Computed values

Crystal	Symmetry	System	Method	Remark	Result
GaN	-	H interstitial complexed with a Fe dopant on a Ga site, q = +1, S = 5/2, approximately C_3v symmetry	r2SCAN on HSE06 geometries	-	sum of Fe atomic spin populations 3.83 electrons; sum of Ga atomic spin populations 0.11 electrons; sum of H atomic spin populations 0.04 electrons; sum of N atomic spin populations 1.01 electrons
low quartz (SiO2)	-	Fe interstitial, spin-2 center in the +2 charge state, symmetry close to C1	PBEsol on HSE06 geometries	-	sum of Fe atomic spin populations 3.61 electrons; sum of O atomic spin populations 0.37 electrons; sum of Si atomic spin populations 0.02 electrons
monoclinic ZrO2	P21/c	Fe on Zr's site, charge +2, spin 3, about C1 symmetry	r2SCAN on HSE06 geometries	-	sum of Fe atomic spin populations 3.42 electrons; sum of O atomic spin populations 2.61 electrons; sum of Zr atomic spin populations -0.03 electrons
m-HfO2	-	Fe interstitial, q = -1, S = 1/2, approximately C1 symmetry	HSE06	-	sum of Fe atomic spin populations 1.59 electrons; sum of Hf atomic spin populations -0.46 electrons; sum of O atomic spin populations -0.14 electrons
Si2N2O	Cmc21	Fe dopant on a Si site, q = +1, S = 3/2, approximately C1 symmetry	HSE06	the ground state is unsure	sum of Fe atomic spin populations 3.04 electrons; sum of N atomic spin populations -0.28 electrons; sum of O atomic spin populations 0.17 electrons; sum of Si atomic spin populations 0.07 electrons
Si	-	Fe interstitial complexed with a substitutional Zn impurity, q = -1, S = 3/2, approximately C_3v symmetry	HSE06	-	sum of Fe atomic spin populations 2.82 electrons; sum of Si atomic spin populations 0.15 electrons; sum of Zn atomic spin populations 0.03 electrons
HfZrO4	Pc	Fe dopant on a Hf site, polar orthorhombic phase, Hf and Zr in alternate (001) planes, charge +2, spin 2, about C1 symmetry	r2SCAN on HSE06 geometries	a lower, rearranged state exists; the ground state is unsure	sum of Fe atomic spin populations 2.47 electrons; sum of Hf atomic spin populations 0.00 electrons; sum of O atomic spin populations 1.52 electrons; sum of Zr atomic spin populations 0.01 electrons
rutile SnO2	-	Fe dopant on a Sn site, charge +1, spin 3/2, about D2h symmetry	HSE06	the ground state is unsure	sum of Fe atomic spin populations 3.15 electrons; sum of O atomic spin populations -0.19 electrons; sum of Sn atomic spin populations 0.04 electrons
rutile TiO2	P42/mnm	Fe on Ti's site, charge +1, spin 3/2, about C2v symmetry	HSE06	this charge is never the stable one; the ground state is unsure	sum of Fe atomic spin populations 2.84 electrons; sum of O atomic spin populations 0.14 electrons; sum of Ti atomic spin populations 0.02 electrons
bixbyite In2O3	-	Fe dopant on an In site, q = +2, S = 3/2, 6-fold coordinated In site with a mean O–In distance of 2.18 Å, approximate S6 symmetry	PBEsol on HSE06 geometries	-	sum of Fe atomic spin populations 2.42 electrons; sum of In atomic spin populations 0.05 electrons; sum of O atomic spin populations 0.53 electrons
beta-Si3N4	-	Fe dopant on a Si site, net charge 0, S = 2 spin state, roughly Cs-symmetric	r2SCAN on HSE06 geometries	the ground state is unsure	sum of Fe atomic spin populations 3.27 electrons; sum of N atomic spin populations 0.61 electrons; sum of Si atomic spin populations 0.12 electrons
zinc blende SiGe	F-43m	Fe interstitial, ordered alloy, spin-3/2 defect with charge +1, symmetry close to C_3v	r2SCAN on HSE06 geometries	-	sum of Fe atomic spin populations 2.64 electrons; sum of Ge atomic spin populations 0.12 electrons; sum of Si atomic spin populations 0.25 electrons